formula & system & functional & remark & result \\
\hline
low-cristobalite SiO$_{2}$(101) carrying 4.9 single silanol (≡Si–OH) sites per nm² & etch step (*NH)SiF3 + H2O(g) → *NH2 + SiF3(OH)(g) (H2O breaking the last Si-N back bond), cell area 1.63 nm² & transition-state theory on HSE06-D3(BJ)//r²SCAN+rVV10 with a ωB97M-V cluster correction & r2SCAN+rVV10 missed its lab check on barriers; the reference surface relaxed to a lower form & common logarithm of the rate in s⁻¹ per empty site for crossing the barrier from the gas at 1 Torr and 25 °C -11.8; common logarithm of the rate in s⁻¹ per empty site for crossing the barrier from the gas at 1 Torr and 250 °C -6.1; common logarithm of the rate in s⁻¹ per empty site for crossing the barrier from the gas at 1 Torr and 600 °C -2.9 \\
C_O-F complex near the a-SiO$_{2}$/a-InGaZnO$_{4}$ interface & 1.7 angstroms inside the InGaZnO$_{4}$ (amorphous) from interface 1 & TASK & one site in one model; a metastable level in HSE06; the glass itself may hold the carrier; the passivant doesn't stay bonded at the defect; includes a wider rearrangement of the stack; an unsure charge correction; the same calculation in HSE06 missed its lab check & (+4/+3) charge transition level above the VBM of amorphous InGaZnO$_{4}$ 0.83 eV \\